formula, symmetry, system, theory, remark, CBM effective mass [m_0]
YLuAl2O6, "P-3m1, No. 164", "+3.6% uniaxial strain along [0001], other dimensions held", r²SCAN, -, 0.39
K2Hg3Ge2Se8, "C2, No. 5", -, PBE, -, 0.31
ZnSiO3, "Cm, No. 8", -, PBEsol, -, 0.31
Tl3AsSe2S, "Cm, No. 8", +1.5% biaxial strain in the (001) plane, PBEsol, doubtful: the gap is so narrow that the bands may be inverted, 0.26
CaCd3Zn2S6, P3m1, -, PBEsol, -, 0.17
Li2TaNbO6, "R3, No. 146", -, PBE, doubtful, 1.41
MgSnO3, "C2/m, No. 12", -, PBEsol, -, 0.27
GeSi3O8, C2, -, GLLB-SC, -, 0.68
Ga2In3AlN6, Amm2, on the lattice of Sc2In3AlN6, r²SCAN, -, 0.24
In3AlGa2P6, "P31m, No. 157", +2% biaxial strain in the (0001) plane, r2SCAN+D3(BJ), -, 0.18
GaAlO3, "Cm, No. 8", +2% biaxial strain in the (001) plane, PBE+D3(BJ), -, 0.31
Ga2Al3Sb5, Cm, -4.5% biaxial strain in the (001) plane, GLLB-SC, -, 0.16
Sc5InN6, "C2/m, No. 12", -1.6% biaxial strain in the (001) plane, PBE, doubtful, 0.37
Hf3Ti3N4O6, "Cm, No. 8", -, PBEsol, -, 0.98
MgSc2O4, I4/mmm, -, r2SCAN+rVV10, -, 0.81
Ba3B2As4, P212121, -1% biaxial strain in the (010) plane, PBE, -, 0.62
Na5LiS6, "Amm2, No. 38", -, LDA, -, 0.35
Pb2ZnI6, "P3m1, No. 156", -, PBEsol+D3, -, 0.43
Mg2HfZrO6, "P4/mmm, No. 123", -, PBEsol, -, 0.24
CdSn2ZnO4, "P4mm, No. 99", on the lattice of MgSn2ZnO4, PBE+D3(BJ), -, 0.37
SiSe2, "I-42d, No. 122", -, r²SCAN, doubtful, 0.55
Al3P2As, "P3m1, No. 156", -, PBEsol+D3(BJ), -, 0.31
InAlCO, "P63mc, No. 186", -, PBE, -, 0.19
AlBNP, "P3m1, No. 156", -2% biaxial strain in the (0001) plane, PBEsol, -, 0.41